Computed values

* monoclinic V₂S₅ (vanadium pentasulfide) (P2₁/m): r2SCAN+D3(BJ) cell volume per atom 20.1 Å^3/atom
* monoclinic Mg₂Pb₄TeSSe₄ (C2/m): DFT (r2SCAN) mean Pb-site bond distance (CN = 6) 3.078 angstrom
* tetragonal Cs₂HgSiSe₄ (I4̄2m): DFT (PBEsol) directionally averaged hole effective mass (harmonic mean) 0.684 m0, shear modulus (VRH average) 8.52 GPa, aggregate Young's modulus Y (VRH) 22.58 GPa, elastic stiffness constant C11 35.04 GPa, elastic stiffness constant C12 12.39 GPa
* rhombohedral AuSiAs (R3m), +3% [112̄0] uniaxial strain, lateral dimensions fixed: DFT (PBEsol) strain energy 6.012 meV atom⁻¹, uniaxial tensile stress (negative in compression) 2.805 GPa
* tetragonal manganese zinc telluride MnZn₃Te₄ (P4̄2m), +1.6% isotropic strain within the (110) plane: DFT (r2SCAN) maximum zone-centre phonon frequency ω_max of the modelled cell 205.7 1/cm, maximum local spin moment 4.499 Bohr magnetons, strain energy 3.998 meV atom⁻¹, average in-plane stress (tensile positive) 1.355 GPa
* monoclinic lithium lutetium tantalum oxide LiLu₂TaO₆ (P2₁/c): DFT (r2SCAN) frequency of the lowest Γ-point optical mode (negative values denote imaginary frequencies) 54.46 1/cm, ε∞ (isotropic average) 4.158, n∞ (orientational average) 2.039
* hexagonal intermetallic ZrCuAl (P6₃/mmc), keeping the TiCuAl lattice: PBEsol+SOC electronic DOS in a window of about ±0.2 eV centered on the Fermi energy 0.724 states/eV per atom
* ZrV3B4 (Pmm2), on the lattice of ZrTa3B4: DFT (PBEsol) room-temperature resistivity 43.5 μΩ·cm
* tetragonal intermetallic WPt₃In₂ (P4/mmm): DFT (PBEsol) ΔHf -0.27 eV atom⁻¹
* InGaAl2P4 (P-4m2): DFT (r2SCAN) D_calc 3.471 g/cc, average distance from each atom to its closest neighbor 2.395 angstrom, cell length a 3.939 angstrom, cell length c 11.17 angstrom, mean P-site bond distance (CN = 4) 2.416 angstrom
* orthorhombic Ca₂Mg₂AsSe₂Cl (Imm2): PBE0 cell volume per atom 23.7 Å^3/atom
* rhombohedral La₂Ge₂Se (R3̄m), pressure: 4 GPa: DFT (r2SCAN) cell volume per atom 24.7 Å^3/atom
* rhombohedral CdInAsS (R3m), ε_[0001] = -1.5%, uniaxial: DFT (PBEsol) (remark: doubtful: the gap is so narrow that the bands may be crossed or inverted) calculated Eg 0.09 eV
* BaSrInRh3O8 (R3m): PBE0-1/3 cell volume per atom 14.5 Å^3/atom
* tetragonal MgB₂C₂ (I4/mcm): PET-OMAD-S (machine-learned potential) cell volume per atom 9.0 Å^3/atom
* CaCuAs (P63/mmc): vdW-DF3-opt1 calculated Eg 0.00 eV
* PtNiSi2 (P4mm): RPA@r2SCAN ΔHf -0.40 eV atom⁻¹
* antifluorite potassium telluride: WC calculated Eg 2.32 eV
* double perovskite K₂LiAlH₆, pressure: 3 GPa: hybrid DFT (HSE06) calculated Eg 3.77 eV
* tetragonal barium aluminum telluride BaAl₂Te₄ (I422): DFT-LDA calculated Eg (direct) 1.610 eV
* tetragonal TaSb₂ (tantalum diantimonide) (P4/nmm): DFT (r2SCAN) cell volume per atom 22.8 Å^3/atom
* trigonal Ti₂Si₃C₅ (P3m1): DFT (PBEsol) frequency of the lowest Γ-point optical mode (negative values denote imaginary frequencies) 73.74 1/cm
* tetragonal intermetallic Sc₄IrAu (P4/mmm): WC (remark: doubtful: a missing or small moment may come from starting with too little spin, or none) maximum local spin moment 0.000 Bohr magnetons
* trigonal lithium barium calcium antimonide Li₂BaCaSb₂ (P3̄m1), keeping the Li₂BaCaAs₂ lattice: vdW-DF3-opt2 (remark: doubtful: the gap is so narrow that the bands may be crossed or inverted) calculated Eg (direct) 0.399 eV